We ran transition-state theory on rev-vdW-DF2//r²SCAN+rVV10 on the reaction O-H* + Mo(PhEt)2 → O-Mo(PhEt)(PhEt·H)* (Mo(PhEt)2 = bis(ethylbenzene)molybdenum) on 4H-SiC(0001), with one OH on each top Si atom (0.98 nm² cell, gas at 10 Pa) (remark: this method missed its lab check on sticking probabilities; a lower path may exist; an electron probably moves on adsorption; crowded by its periodic images; on the hexagonally stacked one of this polytype's two terraces; with estimated vibrations) and found that its log10 of the rate constant from the adsorbed state in s⁻¹ at 250 °C is -10.0.
When MoOCl4 adsorbed on pristine NiAl(110) (0.92 nm² cell) is calculated with rev-vdW-DF2//r²SCAN+rVV10 (remark: not checked against measurements), the adsorption energy of the intact molecule, negative when bound is -2.77 eV.
We ran rev-vdW-DF2//r²SCAN+rVV10 on the reaction MoCl5 → MoCl4* + Cl* at a full inhibitor layer of trimethoxy(propyl)silane (bound by Si(nPr)(OMe)3 → SiC6H15O3* + ½ H2; 1.4 per nm²), less one molecule per cell, on clean Co(0001) (1.47 nm² cell) (remark: not checked against measurements; an unconfirmed saddle; its electronic state is in doubt) and found that its transition-state energy relative to the separated reactants is -4.03 eV and its reaction barrier from the adsorbed state is 0.22 eV.
We ran transition-state theory on r²SCAN+rVV10 on the reaction LaCp3 → C15H14La* + H* (by C-H scission, with the H going to the surface's N; LaCp3 = tris(cyclopentadienyl)lanthanum) on pristine TiN(100) (1.16 nm² cell, gas at 10 Pa) (remark: this method missed its lab check on sticking probabilities; the product can fall back, so it assumes a further step that takes 1 s; with estimated vibrations) and found that its log10 of the net rate per site in s⁻¹ at 150 °C, ignoring competing reactions is -7.1, its log10 of the net rate per site in s⁻¹ at 250 °C, ignoring competing reactions is -8.2, its log10 of the net rate per site in s⁻¹ at 350 °C, ignoring competing reactions is -9.1 and its log10 of the net rate per site in s⁻¹ at 450 °C, ignoring competing reactions is -9.8.
When tetrakis(dimethylamido)hafnium adsorbed on a full inhibitor layer of imidazole (bound by imidazole + OH* → C3H3N2* + H2O; 3.3 per nm²) on a-HfO$_2$ with a surface OH coverage of 6.7 per nm² (1.19 nm² cell) is calculated with transition-state theory on rev-vdW-DF2//r²SCAN+rVV10 (remark: not checked against measurements; one patch of a glass that a learned potential made; with estimated vibrations), the activation energy of non-dissociative desorption at 250 °C (Arrhenius) is 1.14 eV, the log10 of the first-order rate constant for molecular desorption in s⁻¹ at 150 °C is 8.1, the log10 of the first-order rate constant for molecular desorption in s⁻¹ at 250 °C is 10.7 and the log10 of the first-order rate constant for molecular desorption in s⁻¹ at 350 °C is 12.5.
When the reaction O-H* + HfCl4 → O-HfCl3* + HCl on hydroxylated rutile SnO2(110), with 4.7 terminal OH and 4.7 bridging OH per nm² (1.29 nm² cell) is calculated with HSE06-D3(BJ)//r²SCAN+rVV10 (remark: r2SCAN+rVV10 missed its lab check on barriers; sensitive to the slab's thickness), the reaction barrier from the adsorbed state is 0.86 eV and the transition-state energy relative to the separated reactants is -1.27 eV.
We ran transition-state theory on ωB97M-V//r²SCAN+rVV10 on tris(tert-butoxy)(hydroxy)silane adsorbed on a full inhibitor layer of (dimethylamino)trimethylsilane (bound by SiMe3(NMe2) + H* → SiC3H9* + C2H7N; 2.8 per nm²) on amorphous SiO2 with 4.1 OH per nm² (1.45 nm² cell) (remark: not checked against measurements; one patch of a glass that a learned potential made; the slab has a lower form; with estimated vibrations) and found that its log10 of the first-order rate constant for molecular desorption in s⁻¹ at 150 °C is 11.1 and its log10 of the first-order rate constant for molecular desorption in s⁻¹ at 250 °C is 12.7.
When H2 adsorbed on amorphous Ta2O5 with 4.7 OH per nm², carrying the product of O-H* + RuCp2 → O-Ru(C5H5)* + CpH (1.27 nm² cell, gas at 10 Pa) is calculated with transition-state theory on ωB97M-V//r²SCAN+rVV10 (remark: not checked against measurements; a bond of the adsorbed molecule is much longer than in the gas; one patch of a glass that a learned potential made; the reference surface relaxed to a lower form; the slab has a lower form), the log10 of the equilibrium fractional coverage of the molecular (non-dissociated) precursor state at 250 °C, ignoring its reactions is -5.8.
When the reaction Ru(EtCp)2 → Ru(EtCp)* + EtCp* (Ru(EtCp)2 = bis(ethylcyclopentadienyl)ruthenium) on clean Ir(111) (1.02 nm² cell) is calculated with r²SCAN+rVV10 (remark: this method missed its lab check on barriers; a higher saddle may lie on the way; crowded by its periodic images; the adsorbed molecule has a nearly broken bond), the reaction barrier from the adsorbed state is 0.57 eV.
We ran transition-state theory on optB88-vdW//r²SCAN+rVV10 on the reaction Mo(PhEt)2 → Mo(PhEt)* + PhEt (Mo(PhEt)2 = bis(ethylbenzene)molybdenum) on amorphous InGaZnO4 with 6.9 OH per nm² (1.16 nm² cell, gas at 10 Pa) (remark: r2SCAN+rVV10 missed its lab check on sticking probabilities; a lower path may exist; an electron probably moves on adsorption; crowded by its periodic images; one patch of a glass that a learned potential made; the slab has a lower form) and found that its Arrhenius activation energy for reaction from the adsorbed state (250 °C) is 1.43 eV and its log10 of the rate constant from the adsorbed state in s⁻¹ at 250 °C is -0.5.
When the reaction Hf(NEtMe)4 → C12H31HfN4* + H* (by C-H scission, on the surface's metal atoms; Hf(NEtMe)4 = tetrakis(ethylmethylamido)hafnium) on clean c-TaN(100), distorted (1.54 nm² cell) is calculated with optB88-vdW//r²SCAN+rVV10 (remark: r2SCAN+rVV10 missed its lab check on barriers; a structure isn't fully relaxed; its electronic state is in doubt; the ideal slab's distortion is peculiar to this cell), the reaction barrier from the adsorbed state is 1.16 eV and the transition-state energy relative to the separated reactants is -2.27 eV.
We ran transition-state theory on rev-vdW-DF2//r²SCAN+rVV10 on the reaction O-H* + MoO2Cl2 → O-MoO2Cl* + HCl at a full inhibitor layer of trimethoxy(propyl)silane (bound by Si(nPr)(OMe)3 + H* → SiC5H13O2* + CH4O; 2.0 per nm²), less one molecule per cell, on amorphous WO$_3$ with 4.1 OH/nm² (model of the native oxide on W) (1.46 nm² cell, gas at 10 Pa) (remark: not checked against measurements; from a constrained structure, not a true saddle; one patch of a glass that a learned potential made; with estimated vibrations) and found that its Arrhenius activation energy for reaction from the adsorbed state (400 °C) is 0.43 eV, its log10 of the rate constant from the adsorbed state in s⁻¹ at 400 °C is 10.0, its log10 of the rate constant of the reverse reaction in s⁻¹ at 400 °C is 11.8 and its log10 of the reactive uptake coefficient at 400 °C is -2.7.